DFT results

| formula | system | functional | remark | solute segregation energy with respect to the most stable solute site in bulk Mo (negative for attraction) [eV] |
|---|---|---|---|---|
| bcc Mo asymmetric Σ75 (3 -4 0)/(2 -11 10) GB, 52.2° misorientation, with interstitial F | site no. 2 of 129 in order of increasing energy from a machine-learning potential, 0.67 solutes per nm² | RPBE | not checked against measurements | -2.78 |